A Fe-for-Co substitution (Fe_Co) in CoNi2Si6 (space group Immm) (1 in 4) was studied in r2SCAN meta-GGA, where its lattice constant a equals 3.776 Å, its lattice constant b equals 5.336 Å, its lattice constant c equals 11.34 Å, its mean distance from the doped site to its 8 nearest neighbours equals 2.291 Å and its change in volume per atom equals 0.070 %. The (110) surface of Ir (16.3 Å film) was studied in PBEsol+SOC, where its density of states within about 0.2 eV of the Fermi level equals 1.162 states/eV per atom. The (10-10) surface of NiAs-type NiTe (space group P63/mmc) (3.4 Å film) was studied in WC, where its density of states within about 0.2 eV of the Fermi level equals 0.694 states/eV per atom. Within MACE-MPA-0 (machine-learned potential), Mg2PtAg (space group P4/mmm) (remark: without LO-TO splitting) is found to have a highest zone-center phonon of 256 cm⁻¹. ordered Na0.5Li0.5H2OCl (space group Cmcm) was studied in SevenNet-0 (machine-learned potential), where its volume equals 13.1 Å³ per atom. The (100) surface of In2BAlN4 (space group I-4) (11.4 Å film) was studied in PBE0+D4, where its ionization energy equals 5.69 eV. Te4S5 (space group P1) was studied in DFT-LDA, where its bulk modulus equals 31 GPa. Within DFT (PBEsol), the (11-20) surface of ordered Mg0.5Zn0.5O (space group R-3m) (4.5 Å film) is found to have an electron affinity of 4.03 eV. Within r2SCAN meta-GGA, the (001) surface of FeSi-type ZrSb (11.2 Å film) is found to have a work function of 3.99 eV. The (10-10) surface of Hf2TiC3 (space group P-3m1) (8.3 Å film) was studied in PET-OMAD-S (machine-learned potential), where its surface energy equals 3.81 J/m². Within DFT (PBEsol), neutral antisite Hf on the Zr sublattice (Hf_Zr) (site 1 of 2) in ordered Hf0.25Zr0.75O2 (space group I-42m) (24-atom cell, from the pure elements) (remark: doubtful) is found to have a formation energy of -0.29 eV. The (11-20) surface of GaBSb2 (space group R3m) (4.0 Å film) was studied in WC, where its ionization energy equals 4.91 eV. Within WC, the (11-20) surface of In2CS (space group R3m) (11.5 Å film) is found to have an ionization energy of 4.73 eV. Within PBE0@PBE, the (11-20) surface of ordered Mg0.5Cd0.25Zn0.25O (space group P3m1) (8.2 Å film) is found to have an ionization energy of 7.19 eV. The (100) surface of In2GaSb3 (space group Imm2) (6.8 Å film) was studied in r2SCAN meta-GGA, where its mean distance to the nearest neighbour equals 2.723 Å, its distance between the film's outermost nuclei equals 5.132 Å and its shortest distance between two atoms equals 2.635 Å. A (111)-oriented film of Ir2P (about 10 Å thick, with Ru for the outermost Ir) was studied in revPBE, where its work function equals 4.42 eV.